Calculated properties

According to r2SCAN+rVV10 on rev-vdW-DF2 geometries, an ordered monolayer of the phosphonic acid C6H7O3P (R-PO(OH)2 → RPO3H* + ½ H2, R = phenyl) on clean palladium (111) surface (remark: not checked against measurements; r2SCAN+rVV10's magnetism here may be an artefact; a small difference, which magnifies errors; at one density or more, without spin, though the layer may be magnetic) has a ΔE<sub>rxn</sub> per additional molecule for a coverage change from 3.81 to 4.36 nm⁻² (exothermic if negative) of -1.1 eV and a ΔE<sub>rxn</sub> per additional molecule for a coverage change from 4.36 to 5.09 nm⁻² (exothermic if negative) of -1.5 eV. According to rev-vdW-DF2, an ordered monolayer of the sulfonic acid C4H10O3S (R-SO3H → RSO3* + ½ H2, R = butyl) on bare Ni(111) (remark: not checked against measurements; a small difference, which magnifies errors) has a ΔE<sub>rxn</sub> per additional molecule for a coverage change from 3.21 to 3.85 nm⁻² (exothermic if negative) of -0.7 eV and a ΔE<sub>rxn</sub> per additional molecule for a coverage change from 3.85 to 4.81 nm⁻² (exothermic if negative) of -1.6 eV. At the optB88-vdW on rev-vdW-DF2 geometries level, an ordered monolayer of the amine C8H19N (R-NH2 → RNH2*, R = octyl) on clean tantalum (110) surface (remark: not checked against measurements; a small difference, which magnifies errors) shows a ΔE<sub>rxn</sub> per additional molecule for a coverage change from 3.72 to 4.35 nm⁻² (exothermic if negative) of -1.4 eV and a ΔE<sub>rxn</sub> per additional molecule for a coverage change from 4.35 to 5.21 nm⁻² (exothermic if negative) of -1.6 eV. According to rev-vdW-DF2, an ordered monolayer of the thiol C6HF5S (R-SH → RS* + ½ H2, R = pentafluorophenyl) on clean silver (111) surface (remark: not checked against measurements; without the metal adatoms that real thiolates bind; a small difference, which magnifies errors) has a ΔE<sub>rxn</sub> per additional molecule for a coverage change from 2.78 to 3.47 nm⁻² (exothermic if negative) of -1.0 eV and a ΔE<sub>rxn</sub> per additional molecule for a coverage change from 3.47 to 3.97 nm⁻² (exothermic if negative) of -0.4 eV. According to r2SCAN+rVV10 on rev-vdW-DF2 geometries, an ordered monolayer of the carboxylic acid C12H25NO2 (R-COOH → RCOO* + H*, R = 11-aminoundecyl, H* on a surface anion) on bare rutile SnO<sub>2</sub>(110) (remark: not checked against measurements; sensitive to the slab's thickness; a small difference, which magnifies errors; at one density or more, not every molecule is bonded to the surface; at one density or more, protons moved, so the layer isn't quite the equation's product) has a ΔE<sub>rxn</sub> per additional molecule for a coverage change from 3.11 to 4.66 nm⁻² (exothermic if negative) of -2.0 eV. At the BEEF-vdW on rev-vdW-DF2 geometries level, an ordered monolayer of the sulfonic acid C12H26O3S (R-SO3H → RSO3* + H*, R = dodecyl, H* on a surface anion) on bare GaN(10-10) (remark: not checked against measurements; a small difference, which magnifies errors) shows a ΔE<sub>rxn</sub> per additional molecule for a coverage change from 2.43 to 3.04 nm⁻² (exothermic if negative) of -4.8 eV and a ΔE<sub>rxn</sub> per additional molecule for a coverage change from 3.04 to 4.06 nm⁻² (exothermic if negative) of -2.3 eV. At the BEEF-vdW on rev-vdW-DF2 geometries level, an ordered monolayer of the carboxylic acid C13H23F3O2 (R-COOH → RCOO* + H*, R = 12,12,12-trifluorododecyl, H* on a surface anion) on bare wurtzite ZnO(10-10) (remark: not checked against measurements; a small difference, which magnifies errors) shows a ΔE<sub>rxn</sub> per additional molecule for a coverage change from 2.39 to 2.98 nm⁻² (exothermic if negative) of -3.2 eV and a ΔE<sub>rxn</sub> per additional molecule for a coverage change from 2.98 to 3.98 nm⁻² (exothermic if negative) of -1.5 eV. According to BEEF-vdW on rev-vdW-DF2 geometries, an ordered monolayer of the thiol C6H5F9S (R-SH → RS* + H*, R = 1H,1H,2H,2H-perfluorohexyl, H* on a surface anion) on bare AlN(10-10) (remark: not checked against measurements; a small difference, which magnifies errors) has a ΔE<sub>rxn</sub> per additional molecule for a coverage change from 2.16 to 2.59 nm⁻² (exothermic if negative) of -3.0 eV and a ΔE<sub>rxn</sub> per additional molecule for a coverage change from 2.59 to 3.24 nm⁻² (exothermic if negative) of -4.0 eV. At the optB88-vdW on rev-vdW-DF2 geometries level, an ordered monolayer of the alcohol C18H38O (R-OH → RO* + H*, R = octadecyl, H* on a surface anion) on bare rutile TiO<sub>2</sub>(110) (remark: not checked against measurements; sensitive to the slab's thickness; a small difference, which magnifies errors; at one density or more, protons moved, so the layer isn't quite the equation's product) shows a ΔE<sub>rxn</sub> per additional molecule for a coverage change from 2.61 to 3.49 nm⁻² (exothermic if negative) of -3.7 eV. At the r2SCAN+rVV10 on rev-vdW-DF2 geometries level, an ordered monolayer of the phosphonic acid C7H9O3P (R-PO(OH)2 → RPO3H* + ½ H2, R = benzyl) on clean ruthenium (0001) surface (remark: not checked against measurements; a small difference, which magnifies errors) shows a ΔE<sub>rxn</sub> per additional molecule for a coverage change from 3.17 to 3.97 nm⁻² (exothermic if negative) of -3.0 eV and a ΔE<sub>rxn</sub> per additional molecule for a coverage change from 3.97 to 4.54 nm⁻² (exothermic if negative) of -1.2 eV. At the optB88-vdW on rev-vdW-DF2 geometries level, an ordered monolayer of the alcohol C4H10O (R-OH → RO* + ½ H2, R = butyl) on clean platinum (111) surface (remark: not checked against measurements; a small difference, which magnifies errors) shows a ΔE<sub>rxn</sub> per additional molecule for a coverage change from 3.75 to 4.28 nm⁻² (exothermic if negative) of 0.3 eV and a ΔE<sub>rxn</sub> per additional molecule for a coverage change from 4.28 to 5.00 nm⁻² (exothermic if negative) of -0.1 eV. According to r2SCAN+rVV10 on rev-vdW-DF2 geometries, an ordered monolayer of the carboxylic acid C8H8O2 (R-COOH → RCOO* + ½ H2, R = benzyl) on clean aluminum (111) surface (remark: not checked against measurements; a thicker slab binds a little more weakly; a small difference, which magnifies errors) has a ΔE<sub>rxn</sub> per additional molecule for a coverage change from 3.63 to 4.15 nm⁻² (exothermic if negative) of -1.1 eV and a ΔE<sub>rxn</sub> per additional molecule for a coverage change from 4.15 to 4.84 nm⁻² (exothermic if negative) of -2.0 eV. According to rev-vdW-DF2, an ordered monolayer of the carboxylic acid C7H5F9O2 (R-COOH → RCOO* + ½ H2, R = 1H,1H,2H,2H-perfluorohexyl) on clean (110) facet of NiAl (remark: not checked against measurements; a small difference, which magnifies errors) has a ΔE<sub>rxn</sub> per additional molecule for a coverage change from 2.47 to 2.89 nm⁻² (exothermic if negative) of -2.3 eV and a ΔE<sub>rxn</sub> per additional molecule for a coverage change from 2.89 to 3.46 nm⁻² (exothermic if negative) of -1.2 eV. According to r2SCAN+rVV10 on rev-vdW-DF2 geometries, an ordered monolayer of the phosphonic acid C8H19O3P (R-PO(OH)2 → RPO3H* + ½ H2, R = octyl) on bare WC(0001), ending in W (remark: not checked against measurements; a small difference, which magnifies errors) has a ΔE<sub>rxn</sub> per additional molecule for a coverage change from 3.42 to 3.90 nm⁻² (exothermic if negative) of -4.3 eV and a ΔE<sub>rxn</sub> per additional molecule for a coverage change from 3.90 to 4.55 nm⁻² (exothermic if negative) of -5.1 eV. According to BEEF-vdW on rev-vdW-DF2 geometries, an ordered monolayer of the amine C12H27N (R-NH2 → RNH2*, R = dodecyl) on clean rhenium (0001) surface (remark: not checked against measurements; a small difference, which magnifies errors) has a ΔE<sub>rxn</sub> per additional molecule for a coverage change from 3.81 to 4.36 nm⁻² (exothermic if negative) of -1.0 eV and a ΔE<sub>rxn</sub> per additional molecule for a coverage change from 4.36 to 5.08 nm⁻² (exothermic if negative) of -0.2 eV. At the rev-vdW-DF2 level, an ordered monolayer of the phosphonic acid C2H7O3P (R-PO(OH)2 → RPO3H* + ½ H2, R = ethyl) on clean (110) facet of RuAl (remark: not checked against measurements; r2SCAN+rVV10's magnetism here may be an artefact; a small difference, which magnifies errors) shows a ΔE<sub>rxn</sub> per additional molecule for a coverage change from 3.19 to 3.99 nm⁻² (exothermic if negative) of -2.1 eV. According to optB88-vdW on rev-vdW-DF2 geometries, an ordered monolayer of the phosphonic acid C4H11O3P (R-PO(OH)2 → RPO3H* + H*, R = butyl, H* on a surface anion) on clean (100) facet of MgO (remark: not checked against measurements; a small difference, which magnifies errors; at one density or more, protons moved, so the layer isn't quite the equation's product; at one density or more, the molecules pull a cation off the surface, and may etch it) has a ΔE<sub>rxn</sub> per additional molecule for a coverage change from 3.79 to 4.55 nm⁻² (exothermic if negative) of -5.2 eV. According to optB88-vdW on rev-vdW-DF2 geometries, an ordered monolayer of the thiol C6H6S (R-SH → RS* + H*, R = phenyl, H* on a surface anion) on bare tetragonal SrTiO3(001), SrO-ended (remark: not checked against measurements; a small difference, which magnifies errors) has a ΔE<sub>rxn</sub> per additional molecule for a coverage change from 2.20 to 3.30 nm⁻² (exothermic if negative) of -1.0 eV. According to optB88-vdW on rev-vdW-DF2 geometries, an ordered monolayer of the carboxylic acid C12H25NO2 (R-COOH → RCOO* + ½ H2, R = 11-aminoundecyl) on clean rhodium (111) surface (remark: not checked against measurements; a small difference, which magnifies errors) has a ΔE<sub>rxn</sub> per additional molecule for a coverage change from 4.02 to 4.60 nm⁻² (exothermic if negative) of -2.1 eV and a ΔE<sub>rxn</sub> per additional molecule for a coverage change from 4.60 to 5.36 nm⁻² (exothermic if negative) of -2.1 eV. According to optB88-vdW on rev-vdW-DF2 geometries, an ordered monolayer of the carboxylic acid C19H38O2 (R-COOH → RCOO* + ½ H2, R = octadecyl) on clean niobium (110) surface (remark: not checked against measurements; a small difference, which magnifies errors; at one density or more, a carboxylate has bent over, and binds through its carbon too) has a ΔE<sub>rxn</sub> per additional molecule for a coverage change from 3.72 to 4.34 nm⁻² (exothermic if negative) of -4.1 eV and a ΔE<sub>rxn</sub> per additional molecule for a coverage change from 4.34 to 5.21 nm⁻² (exothermic if negative) of -4.3 eV. According to BEEF-vdW on rev-vdW-DF2 geometries, an ordered monolayer of the aminosilane C15H35NOSi (O-H* + R-SiMe2(NMe2) → O-SiMe2R* + HNMe2, R = 11-hydroxyundecyl) on 4H-SiC(0001), with one OH on each top Si atom (remark: not checked against measurements; on the hexagonally stacked one of this polytype's two terraces; a small difference, which magnifies errors; at one density or more, the reference surface relaxed to a lower form) has a ΔE<sub>rxn</sub> per additional molecule for a coverage change from 2.04 to 2.44 nm⁻² (exothermic if negative) of 0.4 eV. At the r2SCAN+rVV10 on rev-vdW-DF2 geometries level, an ordered monolayer of the carboxylic acid C7H5F9O2 (R-COOH → RCOO* + ½ H2, R = 1H,1H,2H,2H-perfluorohexyl) on clean tungsten (110) surface (remark: not checked against measurements; a small difference, which magnifies errors; at one density or more, a carboxylate has bent over, and binds through its carbon too) shows a ΔE<sub>rxn</sub> per additional molecule for a coverage change from 2.36 to 2.83 nm⁻² (exothermic if negative) of -1.9 eV and a ΔE<sub>rxn</sub> per additional molecule for a coverage change from 2.83 to 3.54 nm⁻² (exothermic if negative) of -3.3 eV. According to r2SCAN+rVV10 on rev-vdW-DF2 geometries, an ordered monolayer of the phosphonic acid C10H6F17O3P (R-PO(OH)2 → RPO3H* + ½ H2, R = 1H,1H,2H,2H-perfluorodecyl) on clean iridium (111) surface (remark: not checked against measurements; a thicker slab probably binds a little more strongly; a small difference, which magnifies errors) has a ΔE<sub>rxn</sub> per additional molecule for a coverage change from 2.24 to 2.62 nm⁻² (exothermic if negative) of -2.5 eV and a ΔE<sub>rxn</sub> per additional molecule for a coverage change from 2.62 to 3.14 nm⁻² (exothermic if negative) of -4.3 eV. At the optB88-vdW on rev-vdW-DF2 geometries level, an ordered monolayer of the carboxylic acid C7H5F9O2 (R-COOH → RCOO* + ½ H2, R = 1H,1H,2H,2H-perfluorohexyl) on bare Co(0001) (remark: not checked against measurements; a small difference, which magnifies errors) shows a ΔE<sub>rxn</sub> per additional molecule for a coverage change from 2.72 to 3.17 nm⁻² (exothermic if negative) of -2.5 eV and a ΔE<sub>rxn</sub> per additional molecule for a coverage change from 3.17 to 3.81 nm⁻² (exothermic if negative) of -1.7 eV.